[r²SCAN] orthorhombic Ag1 Cs1 Se3 U1 in Cmcm: electronic density of states near the Fermi level (within about 0.4 eV) = 0.283 states/eV per atom, spin polarisation near the Fermi level = 99.98 %, maximum atom-resolved spin moment = 2.108 μB
[GGA-PBEsol] monoclinic Ba1 Hf2 O6 Sr1 in Pm: average high-frequency dielectric constant = 3.077, mean long-wavelength refractive index = 1.754
[PET-OMat-S (machine-learned potential)] (001)-oriented orthorhombic Ge1 Sn1 surface in Pmma, 12.3-Å-thick slab passivated with hydrogen: surface energy γ relative to the bulk crystal and gas-phase H₂ = 0.682 J/m^2
[r²SCAN] cubic Ag1 Co4 Ta1 in F4̄3m, Cu atom occupying an Ag lattice site, 1-in-4 replacement (remark: doubtful): net magnetic moment of the simulation cell (spin only) = 21.37 μB
[WC] orthorhombic As1 Ga5 In3 P7 in Pmm2, Pb atom occupying a Ga lattice site (site 4 of 5), 1-in-10 replacement (remark: doubtful: it includes the strain energy of another functional's geometry): substitution energy = 1.80 eV
[HSEsol] cubic Pt1 Rh7 in Fm3̄m, Co atom occupying a Pt lattice site, 1-in-4 replacement: electronic density of states near the Fermi level (within about 0.4 eV) = 0.874 states/eV per atom, spin polarisation near the Fermi level = -0.75 %, maximum atom-resolved spin moment = 2.397 μB
[GGA-PBEsol] hexagonal WC, Cd atom occupying a W lattice site, 1-in-18 replacement: electronic density of states near the Fermi level (within about 0.4 eV) = 0.226 states/eV per atom
[PBEsol+U] CrBr2 in P42/mnm, (001) surface, 3.7 Å film: ionization potential (IP) = 6.20 eV